Calculated properties

## WTa₂ZrC₄ (R3m)
HSE03 results
calculated E_gap: 0.0 eV

## BiScS₂ (P1), neutral Hᵢ center, vs. pure elements, 32 atoms/cell
DFT-LDA results
remark: doubtful: it includes the strain energy of another functional's geometry
E_form: -0.2 eV

## VNi2Zn (P4/mmm), Al substituting for Zn, 1 in 8
r2SCAN meta-GGA results
density of states within about 0.4 eV of the Fermi energy: 0.684 states/eV per atom

## Ti3Te5 (P-1)
r²SCAN+SOC results
density of states within about 0.4 eV of the Fermi energy: 0.681 states/eV per atom

## Zn₂Ag₂CaBa (C2/m), Mg_Ca center, on 1 of 4 sublattice sites
r²SCAN+SOC results
remark: doubtful: it includes the strain energy of another functional's geometry
substitutional energy: 0.4 eV

## Ag3Te (Pm-3m), Pb substituting for Ag, 1 in 24
r2SCAN meta-GGA results
remark: doubtful
substitutional energy: 0.3 eV

## FeRbCs₂F₆ (Fm3̄m)
DFT (PBEsol) results
formation energy per atom: -2.6 eV atom⁻¹

## Sc5SiTe4 (I4/m), (100) surface, 18.2 Å film
DFT-LDA results
WF: 3.6 eV

## PdIr₂Fe (R3̄m)
HSE06 hybrid DFT results
total magnetic moment per atom: 1.3 μB/atom

## HfZrCS (R3m), neutral S vacancy, 28-atom cell
r2SCAN meta-GGA results
density of states within about 0.4 eV of the Fermi energy: 0.219 states/eV per atom

## Sn₂GaPtBa (I4mm)
LDA+U results
density of states within about 0.4 eV of the Fermi energy: 0.361 states/eV per atom

## ScZrNi2 (Fm-3m), (110) surface, 11.1 Å film
optB86b-vdW results
remark: doubtful: it includes the strain energy of another functional's geometry
surface energy γ: 1.6 J/m²

## Zn₅Cd₂S₆Se (R3m), neutral Se_Zn center (site 1 of 5), 42 atoms/cell
SCAN0 results
calculated largest gap near EF: 2.783 eV
calculated HOMO-LUMO energy gap ΔEHL: 2.783 eV

## GaTi₂ (I4/mmm)
HSE06 hybrid DFT results
density of states within about 0.4 eV of the Fermi energy: 0.422 states/eV per atom

## InPd₄Sc₂Y (R3̄m)
AM05 results
density of states within about 0.4 eV of the Fermi energy: 0.589 states/eV per atom

## Ta3Nb2V2N7 (P3m1)
DFT (PBEsol) results
calculated HOMO-LUMO energy gap ΔEHL: 0.000 eV

## Al₂ZrSc₉ (P4/mmm), neutral Al_Sc center (site 3 of 4), vs. pure elements, 24 atoms/cell
SCAN+rVV10 results
remark: doubtful: it includes the strain energy of another functional's geometry
E_form: -0.6 eV

## Si₃C (Cmcm), neutral Oᵢ center, 32-atom simulation cell, C-rich chemical potentials
MACE-MPA-0 (machine-learned potential) results
remark: doubtful: it relaxed to a cell whose proportions differ from the given one's by over 8%
E_form: -2.7 eV

## Sn₃Ge₂ (Imma)
HSE06 hybrid DFT results
formation energy per atom: 0.1 eV atom⁻¹

## Ga₄In₂P₃Sb₃ (P3m1), neutral Va_P center (next to 1 Ga and 3 In), vs. pure elements, 48 atoms/cell
r2SCAN meta-GGA results
E_form: 2.8 eV

## In5Ga3Te8 (I4/mmm), neutral In-on-Te antisite (next to 1 Ga and 5 In), 32-atom cell
r²SCAN+D3(BJ) results
density of states within about 0.4 eV of the Fermi energy: 0.384 states/eV per atom

## TiFe₃Bi₃PbO₁₂ (P1), neutral Pb_Bi center (site 2 of 3), 40 atoms/cell
N12-SX results
remark: not the ground state; doubtful
calculated largest gap near EF: 1.674 eV

## CuLi₆B₄O₁₀ (P1), neutral Va_O center (site 4 of 10), 42 atoms/cell
BEEF-vdW results
net spin magnetisation per cell: 0.000 Bohr magnetons
largest atomic spin magnetic moment: 0.000 Bohr magnetons

## Sn₄CdTe₅ (I4), (100) facet, 9.8 Å thick layer
DFT (PBEsol) results
surface energy γ: 0.3 J/m²

## Zr5Fe4Co (P4/mmm), (110) surface, 8.8 Å film
r²SCAN+rVV10 results
density of states within about 0.2 eV of the Fermi energy: 0.920 states/eV per atom
largest atomic spin magnetic moment: 2.510 Bohr magnetons

## GaPtV₆ (Pm3̄), neutral Va_Pt center, vs. pure elements, 32 atoms/cell
WC results
remark: doubtful: it includes the strain energy of another functional's geometry
E_form: 5.0 eV

## SrYCuSe3 (Cmcm), Pd substituting for Cu, 16.7% Pd
DFT-LDA results
calculated largest gap near EF: 0.948 eV
calculated HOMO-LUMO energy gap ΔEHL: 0.000 eV

## IrY₂Si₂ (C2/m), Rh_Ir center, on 1 of 6 sublattice sites
HSE06 hybrid DFT results
density of states within about 0.4 eV of the Fermi energy: 0.467 states/eV per atom

## V4SnC2Se (P-6m2), P substituting for C, 1 in 8
DFT-LDA results
remark: doubtful: it includes the strain energy of another functional's geometry
substitutional energy: 0.4 eV

## Ga₃Au₄La₂Sb (P4̄m2), neutral Ga_Au center (site 2 of 3), 30 atoms/cell
BEEF-vdW results
density of states within about 0.4 eV of the Fermi energy: 0.472 states/eV per atom

## Mo₂VNb₃Si₄ (Amm2)
HSE06 hybrid DFT results
calculated E_gap: 0.0 eV

## TiSnS3Se (P3m1), Bi substituting for S (site 6 of 6), 16.7% Bi
r²SCAN+D3(BJ) results
unit-cell parameter a: 3.592 Å
length of lattice vector c: 24.71 Å
avg. dopant–NN distance (3 neighbors): 3.045 Å
relative change in volume per atom: 4.340 %